First-principles data

Calculations on a Zn atom (bonded to 4 O; 3.03 Å from the defect) at interstitial H (charge +1; as a hydroxyl; nearest metals Ga at 2.3 Å, Ga at 2.3 Å, Zn at 2.4 Å, Ga at 2.7 Å and Zn at 3.0 Å) in a-GaZnO (Ga:Zn = 1:1) with HSE06 on r2SCAN geometries (remark: such values missed their lab check; a learned potential made the glass; includes a lasting rearrangement of the glass; the sign means little, as η is near 1) yield a ⁶⁷Zn quadrupolar coupling constant C_Q of -20.9 MHz.
With r2SCAN, we obtain for a Zn atom (bonded to 4 O; 3.76 Å from the defect) at an O vacancy (charge +2; the missing O was bonded to 2 In and 2 Zn; nearest metals Zn at 2.2 Å, In at 2.5 Å, Zn at 2.6 Å, In at 2.6 Å and Zn at 3.3 Å) in amorphous In-Zn oxide (In:Zn = 1:2) (remark: such values missed their lab check; a learned potential made the glass) a ⁶⁷Zn quadrupolar coupling constant C_Q of 16.6 MHz and a quadrupolar asymmetry parameter η_Q of 0.51.
Calculations on a Zn atom (bonded to 3 O; 3.65 Å from the defect) at an O vacancy (charge +2; the missing O was bonded to 2 Ga and 1 Zn; nearest metals Ga at 1.4 Å, Zn at 2.2 Å, Ga at 2.5 Å, Zn at 2.7 Å and Zn at 2.8 Å) in amorphous phase of In-Ga-Zn-O with 2:1:3 cation stoichiometry with HSE06 on r2SCAN geometries (remark: such values missed their lab check; a learned potential made the glass; includes a lasting rearrangement of the glass) yield a ⁶⁷Zn quadrupolar coupling constant C_Q of 54.6 MHz.
With HSE06 on r2SCAN geometries, we obtain for a Zn atom (bonded to 5 O; 3.06 Å from the defect) at interstitial H (charge -1; as a hydroxyl; nearest metals Zn at 2.5 Å, In at 2.5 Å, Zn at 2.5 Å, In at 2.9 Å and Zn at 3.1 Å) in a-InZnO (In:Zn = 2:1) (remark: such values missed their lab check; a learned potential made the glass; it may ionize in a larger cell; metals trap two of the electrons, and in HSE06 such forms are almost never as stable as charge +1) a ⁶⁷Zn quadrupolar coupling constant C_Q of -17.8 MHz.
Calculations on a Zn atom (bonded to 4 O; 3.66 Å from the defect) at an O vacancy holding one H (charge -1; as H on metal; the missing O was bonded to 2 Ga and 1 Zn; nearest metals Ga at 1.5 Å, Ga at 1.6 Å, Zn at 2.0 Å, Ga at 3.5 Å and Zn at 3.5 Å) in amorphous phase of In-Ga-Zn-O with 1:3:2 cation stoichiometry with HSE06 on r2SCAN geometries (remark: such values missed their lab check; a learned potential made the glass; metals trap two of the electrons, and in HSE06 such forms are almost never as stable as charge +1) yield a ⁶⁷Zn quadrupolar coupling constant C_Q of -26.8 MHz.
Calculations on a Zn atom (bonded to 4 O and 1 H; to 4 O without the defect; 1.85 Å from the defect) at an O vacancy holding two H (charge 0; as two H on metals; the missing O was bonded to 1 Ga and 2 Zn; nearest metals Ga at 1.9 Å, Zn at 1.9 Å, Zn at 2.1 Å, Zn at 3.1 Å and Ga at 3.3 Å) in amorphous phase of In-Ga-Zn-O with 1:1:2 cation stoichiometry with r2SCAN (remark: such values missed their lab check; a learned potential made the glass) yield a ⁶⁷Zn quadrupolar coupling constant C_Q of 12.1 MHz and a quadrupolar asymmetry parameter η_Q of 0.57.
With LAK on r2SCAN geometries, we obtain for a Zn atom (bonded to 4 O; 3.73 Å from the defect) at an O vacancy with two H 2.1 and 4.1 Å away (charge +2; as one H on metal and a hydroxyl; the missing O was bonded to 1 In and 2 Ga; the metals nearest to the vacant site are Ga at 2.4 Å, In at 2.5 Å, Ga at 2.6 Å, In at 3.2 Å and In at 3.3 Å) in amorphous phase of In-Ga-Zn-O with 3:2:1 cation stoichiometry (remark: such values missed their lab check; a learned potential made the glass) a ⁶⁷Zn quadrupolar coupling constant C_Q of -20.0 MHz.
With HSE06 on r2SCAN geometries, we obtain for a Zn atom (bonded to 6 O at 2.08 to 2.41 Å) in a-InZnO (In:Zn = 1:3) (defect-free, quenched sample 5) (remark: such values missed their lab check; a learned potential made the glass) a ⁶⁷Zn quadrupolar coupling constant C_Q of 13.0 MHz.
Calculations on a Zn atom (bonded to 4 O; 3.77 Å from the defect) at an O vacancy (charge +2; the missing O was bonded to 3 In; nearest metals In at 2.1 Å, In at 2.2 Å, In at 2.4 Å, Ga at 3.2 Å and In at 3.3 Å) in am-InGaZnO4 with LAK on r2SCAN geometries (remark: such values missed their lab check; a learned potential made the glass) yield a ⁶⁷Zn quadrupolar coupling constant C_Q of -26.7 MHz.
With HSE06 on r2SCAN geometries, we obtain for a Zn atom (bonded to 5 O; to 4 O without the defect; 2.78 Å from the defect) at interstitial H (charge -1; as a hydroxyl; nearest metals Ga at 2.6 Å, In at 2.7 Å, In at 2.7 Å, Zn at 2.8 Å and Zn at 2.8 Å) in amorphous In-Ga-Zn oxide (In:Ga:Zn = 3:1:2) (remark: such values missed their lab check; a learned potential made the glass; metals trap two of the electrons, and in HSE06 such forms are almost never as stable as charge +1; includes a lasting rearrangement of the glass) a ⁶⁷Zn quadrupolar coupling constant C_Q of 10.8 MHz.
Calculations on a Zn atom (bonded to 4 O; 2.74 Å from the defect) at interstitial H (charge -1; as H on metal; nearest metals In at 1.8 Å, In at 2.0 Å, Zn at 2.4 Å, Zn at 2.7 Å and In at 3.2 Å) in amorphous phase of In-Ga-Zn-O with 2:1:2 cation stoichiometry with LAK on r2SCAN geometries (remark: such values missed their lab check; a learned potential made the glass; usually not the lowest form at this charge) yield a ⁶⁷Zn quadrupolar coupling constant C_Q of -22.2 MHz.
Calculations on a Zn atom (bonded to 5 O; 3.84 Å from the defect) at an O vacancy (charge 0; the missing O was bonded to 3 In and 1 Ga; nearest metals Ga at 1.7 Å, In at 1.9 Å, In at 2.4 Å, In at 2.9 Å and In at 3.5 Å) in amorphous phase of In-Ga-Zn-O with 10:1:1 cation stoichiometry with HSE06 on r2SCAN geometries (remark: such values missed their lab check; a learned potential made the glass) yield a ⁶⁷Zn quadrupolar coupling constant C_Q of 15.3 MHz.
With LAK on r2SCAN geometries, we obtain for a Zn atom (neighbours O at 1.87, 1.88 and 1.96 Å; nearest metal Zn at 2.86 Å; 2.35 Å from the defect) at an O vacancy (charge +2; the missing O was bonded to 1 Ga and 2 Zn; nearest metals Zn at 2.1 Å, Zn at 2.3 Å, Ga at 2.9 Å, Zn at 3.1 Å and Zn at 3.2 Å) in amorphous phase of In-Ga-Zn-O with 1:1:4 cation stoichiometry (remark: such values missed their lab check; a learned potential made the glass) a ⁶⁷Zn quadrupolar coupling constant C_Q of 50.8 MHz and a quadrupolar asymmetry parameter η_Q of 0.37.
With LAK on r2SCAN geometries, we obtain for a Zn atom (bonded to 3 O; to 4 O without the defect; 1.71 Å from the defect) at an O vacancy (charge 0; the missing O was bonded to 1 Ga and 3 Zn; nearest metals Zn at 1.6 Å, Zn at 1.7 Å, Ga at 1.8 Å, Zn at 2.3 Å and Zn at 3.5 Å) in a-GaZnO (Ga:Zn = 1:2) (remark: such values missed their lab check; a learned potential made the glass) a ⁶⁷Zn quadrupolar coupling constant C_Q of -19.3 MHz.
Calculations on a Zn atom (bonded to 5 O; to 4 O without the defect; 3.37 Å from the defect) at an O vacancy (charge +2; the missing O was bonded to 1 In, 1 Ga and 1 Zn; nearest metals Ga at 2.0 Å, Zn at 2.3 Å, In at 2.8 Å, Ga at 3.1 Å and Zn at 3.1 Å) in amorphous phase of In-Ga-Zn-O with 1:4:1 cation stoichiometry with r2SCAN (remark: such values missed their lab check; a learned potential made the glass; includes a lasting rearrangement of the glass) yield a ⁶⁷Zn quadrupolar coupling constant C_Q of -12.7 MHz and a quadrupolar asymmetry parameter η_Q of 0.20.
With HSE06 on r2SCAN geometries, we obtain for a Zn atom (bonded to 4 O; 3.14 Å from the defect) at interstitial H (charge -1; as H on metal; nearest metals In at 1.7 Å, Ga at 1.8 Å, Ga at 2.5 Å, Zn at 3.1 Å and Ga at 3.4 Å) in amorphous phase of In-Ga-Zn-O with 1:2:1 cation stoichiometry (remark: such values missed their lab check; a learned potential made the glass; usually not the lowest form at this charge; includes a lasting rearrangement of the glass; the sign means little, as η is near 1) a ⁶⁷Zn quadrupolar coupling constant C_Q of -13.9 MHz.
Calculations on a Zn atom (bonded to 5 O at 1.87 to 2.40 Å) in a-GaZnO (Ga:Zn = 2:1) (defect-free, quenched sample 3) with r2SCAN (remark: such values missed their lab check; a learned potential made the glass) yield a ⁶⁷Zn quadrupolar coupling constant C_Q of -27.0 MHz and a quadrupolar asymmetry parameter η_Q of 0.61.
With LAK on r2SCAN geometries, we obtain for a Zn atom (bonded to 4 O; 3.71 Å from the defect) at an O vacancy (charge 0; the missing O was bonded to 2 In and 1 Ga; nearest metals In at 1.6 Å, Ga at 1.7 Å, In at 2.4 Å, Zn at 3.3 Å and In at 3.6 Å) in amorphous phase of In-Ga-Zn-O with 5:1:6 cation stoichiometry (remark: such values missed their lab check; a learned potential made the glass; it may ionize in a larger cell) a ⁶⁷Zn quadrupolar coupling constant C_Q of 19.9 MHz.
With r2SCAN, we obtain for a Zn atom (neighbours O at 1.93, 1.94, 1.97 and 2.09 Å; nearest metal Zn at 2.97 Å; 2.36 Å from the defect) at interstitial H (charge +1; as a hydroxyl; nearest metals Zn at 2.4 Å, Zn at 2.6 Å, Zn at 2.6 Å, Zn at 2.8 Å and Zn at 2.9 Å) in amorphous In-Zn oxide (In:Zn = 1:5) (remark: such values missed their lab check; a learned potential made the glass; includes a lasting rearrangement of the glass) a ⁶⁷Zn quadrupolar coupling constant C_Q of 20.0 MHz and a quadrupolar asymmetry parameter η_Q of 0.21.
With HSE06 on r2SCAN geometries, we obtain for a Zn atom (bonded to 3 O; to 4 O without the defect; 1.94 Å from the defect) at an O vacancy holding one H (charge -1; as H on metal; the missing O was bonded to 1 In, 1 Ga and 2 Zn; nearest metals Ga at 1.7 Å, Zn at 1.9 Å, Zn at 1.9 Å, In at 2.6 Å and Ga at 3.2 Å) in amorphous phase of In-Ga-Zn-O with 4:2:3 cation stoichiometry (remark: such values missed their lab check; a learned potential made the glass; metals trap two of the electrons, and in HSE06 such forms are almost never as stable as charge +1) a ⁶⁷Zn quadrupolar coupling constant C_Q of 27.8 MHz.
Calculations on a Zn atom (bonded to 4 O; to 3 O without the defect; 3.65 Å from the defect) at an O vacancy (charge +2; the missing O was bonded to 3 In and 1 Zn; nearest metals In at 2.5 Å, In at 2.6 Å, Zn at 2.7 Å, In at 2.9 Å and In at 3.4 Å) in amorphous phase of In-Ga-Zn-O with 3:1:1 cation stoichiometry with LAK on r2SCAN geometries (remark: such values missed their lab check; a learned potential made the glass) yield a ⁶⁷Zn quadrupolar coupling constant C_Q of -25.1 MHz.
With HSE06 on r2SCAN geometries, we obtain for a Zn atom (bonded to 3 O; to 4 O without the defect; 2.50 Å from the defect) at interstitial H (charge -1; as a hydroxyl; nearest metals Zn at 2.2 Å, Zn at 2.3 Å, Zn at 2.3 Å, Zn at 2.4 Å and Zn at 2.5 Å) in a-GaZnO (Ga:Zn = 1:5) (remark: such values missed their lab check; a learned potential made the glass; it may ionize in a larger cell; metals trap two of the electrons, and in HSE06 such forms are almost never as stable as charge +1) a ⁶⁷Zn quadrupolar coupling constant C_Q of -18.0 MHz.
With r2SCAN, we obtain for a Zn atom (bonded to 4 O at 1.91 to 2.01 Å) in amorphous phase of In-Ga-Zn-O with 1:3:6 cation stoichiometry (defect-free, quenched sample 6) (remark: such values missed their lab check; a learned potential made the glass) a ⁶⁷Zn quadrupolar coupling constant C_Q of 13.6 MHz and a quadrupolar asymmetry parameter η_Q of 0.82.
With HSE06 on r2SCAN geometries, we obtain for a Zn atom (bonded to 4 O; to 5 O without the defect; 2.26 Å from the defect) at an O vacancy (charge 0; the missing O was bonded to 2 Ga and 1 Zn; nearest metals Ga at 1.6 Å, Ga at 1.6 Å, Zn at 2.3 Å, Ga at 2.9 Å and Ga at 3.2 Å) in a-GaZnO (Ga:Zn = 5:1) (remark: such values missed their lab check; a learned potential made the glass) a ⁶⁷Zn quadrupolar coupling constant C_Q of -14.7 MHz.
Calculations on a Zn atom (bonded to 4 O; 2.51 Å from the defect) at interstitial H (charge +1; as a hydroxyl; nearest metals Zn at 2.4 Å, Zn at 2.5 Å, In at 2.6 Å, Ga at 2.6 Å and Ga at 2.8 Å) in amorphous phase of In-Ga-Zn-O with 4:1:1 cation stoichiometry with HSE06 on r2SCAN geometries (remark: such values missed their lab check; a learned potential made the glass) yield a ⁶⁷Zn quadrupolar coupling constant C_Q of 11.0 MHz.